First-principles data

Within r2SCAN, SrRh2O6 (P-31m) (remark: doubtful: the cells may be in different spin or electronic states, so their differences needn't come from the stated change) is found to have a unit-cell parameter a of 5.192 Å and a c-axis length of 5.341 Å.
Within HSE06, a Mg-on-Ge substitution in CdGeP2 chalcopyrite (1-in-8 replacement) is found to have a calculated E_gap (HOMO-LUMO) of 0.000 eV.
Within r²SCAN+SOC, a Pb-on-Ti substitution in Ti3Ni4 (R-3, rhombohedral) (1-in-12 replacement) (remark: doubtful: it includes the strain energy of another functional's geometry) is found to have a substitutional energy of 1.3 eV.
Within r2SCAN, Cu2HgSiTeS3 (Cm) (remark: doubtful) is found to have an average electron effective mass of 0.16 m_e.
Within r²SCAN+SOC, LaZn2In (Pmma, orthorhombic) is found to have a formation enthalpy of -0.5 eV/atom.
FePt8 (I4/mmm, tetragonal) was studied in PBEsol, where its formation enthalpy equals -0.1 eV/atom.
Ca3Au2AgIn3(10-10) (P-62m, hexagonal) (film 6.8 angstroms in thickness) was studied in r2SCAN, where its work function Φ equals 3.0 eV.
Within HSE06, a (010)-oriented film of Pd6Cu5Ge (~13 Å thick, indexed on the ordered crystal's axes, outermost Cu replaced by Ag) is found to have a calculated Eg of 0.0 eV.